| formula | case | functional | remark | energy of the relaxed anion relative to the anion at the neutral geometry [eV] |
|---|---|---|---|---|
| gaseous GaH | name: gallium monohydride | ωB97M-V//ωB97X-D3(BJ) | more diffuse functions might bind the anion more | -0.01 |
| gaseous NiCl2(NHMe2) | name: dichloro(dimethylamine)nickel | ωB97M-V//ωB97X-D3(BJ) | - | -0.09 |
| gaseous Fe(C2Me2)(CO)3 | name: (2-butyne)tricarbonyliron | ωB97M-V//ωB97X-D3(BJ) | - | -0.29 |
| gaseous FeCl(CO)2 | name: dicarbonylchloroiron | ωB97M-V//ωB97X-D3(BJ) | a ground state's spin is unsure; spin-contaminated | -0.42 |